| formula | system | theory | remark | 2D density of Hf(film)···W(electrode) close contacts [per nm²] | length of the shortest contact between hafnium in the film and tungsten in the electrode [angstrom] | ⟨d⟩ of Hf(film)–W(electrode) contacts [angstrom] |
|---|---|---|---|---|---|---|
| short-circuited W(110)/Hf0.5Zr0.5O2(001)/W(110) capacitor with a polar Pca2_1 film | 8 cation planes thick, ordered alloy, bcc W strained to fit the film, single domain, polarization counted from cubic fluorite, with Ga in place of all the outermost cations and 1/2 O removed for each outermost cation at its top interface, polarized toward the top interface, at the interface that the polarization points away from | r²SCAN+rVV10 | not checked against measurements; an interface reacted | 15.1 | 2.94 | 3.52 |